Calculated properties

monoclinic potassium magnesium gold selenide KMgAuSe2 (P2/c) by optB88-vdW -> enthalpy of formation -1.00 eV per atom
YLu2F3Br6 (C2/m) by SevenNet-l3i5+D3(BJ) (machine-learned potential) -> Voigt–Reuss–Hill shear modulus 11.81 GPa, polycrystalline Young's modulus (Hill) 28.54 GPa, ω_max(Γ) of the simulation cell 460.5 1/cm, enthalpy of mixing ΔH_mix from the Immm end members YFBr2 and LuFBr2 -0.458 meV/atom, Poisson's ratio (Voigt–Reuss–Hill average) 0.208
rhombohedral ScSI (R-3m) by rev-vdW-DF2 -> Voigt–Reuss–Hill shear modulus 9.83 GPa, polycrystalline Young's modulus (Hill) 26.29 GPa, C11 52.38 GPa, C12 33.74 GPa, C13 14.34 GPa
tetragonal ordered Mg0.25Cd0.25Zn0.5S (I-42m) by BLYP -> cell volume per atom 23.2 Å3/atom